- Y₃GeTe₂ (No. 12), P(Te) defect (site 1 of 3), 1-in-12 replacement: PET-OMat-S (machine-learned potential) substitutional energy -0.56 eV
- Ba₄Rh₂Ag (No. 122), Au(Ag) defect, 1-in-4 replacement: HSE06 (remark: doubtful: it includes the strain energy of another functional's geometry) substitutional energy -0.96 eV
- InGa₆As₇ (No. 146), C(As) defect (site 2 of 3), 1-in-14 replacement: TPSS (remark: doubtful: it includes the strain energy of another functional's geometry) substitutional energy 2.40 eV
- Ca5NbN4F2 (Amm2), Sb substituting for Nb, 1 in 4: r2SCAN+D3(BJ)-ATM substitutional energy 4.18 eV
- Ti₅NbC₃N₃ (No. 156), O(N) defect (site 3 of 3), 1-in-12 replacement: PBEsol substitutional energy -1.81 eV
- Ta2V2C3 (P-1), Nb substituting for Ta, 1 in 10: PBEsol substitutional energy 0.08 eV
- chalcopyrite CuGaTe2 (I-42d), Ge substituting for Cu, 1 in 16: N12 (remark: doubtful: it includes the strain energy of another functional's geometry) substitutional energy 1.76 eV
- CsCu₃O₂ (No. 164), Zn(Cu) defect, 1-in-18 replacement: LDA (remark: doubtful: it includes the strain energy of another functional's geometry) substitutional energy 0.90 eV
- N₅S₅Cl (No. 15), Se(Cl) defect, 1-in-4 replacement: r2SCAN+D3(BJ) substitutional energy 2.51 eV
- NbCoB₂ (No. 62), Rh(Co) defect, 1-in-8 replacement: rVV10 (remark: doubtful: it includes the strain energy of another functional's geometry) substitutional energy 0.76 eV
- Cu₃AsS₄ (No. 215), Co(Cu) defect, 1-in-12 replacement: PBEsol substitutional energy 0.12 eV
- TiZn (No. 123), Ta(Ti) defect, 1-in-16 replacement: PET-OMat-S (machine-learned potential) substitutional energy 0.43 eV
- MgCd₆ZnSe₈ (No. 111), Sb(Se) defect (next to 3 Cd and 1 Mg), 1-in-16 replacement: MACE-MPA-0 (machine-learned potential) substitutional energy 1.86 eV
- NaCl-type indium phosphide, Sb(P) defect, 1-in-16 replacement: PBEsol substitutional energy 0.44 eV
- SrCu₄Sn (No. 216), Ag(Cu) defect, 1-in-16 replacement: PBEsol substitutional energy -0.07 eV
- Cd₂HgSe₃ (No. 44), Li(Hg) defect, 1-in-5 replacement: SCAN (remark: doubtful: it includes the strain energy of another functional's geometry) substitutional energy -1.20 eV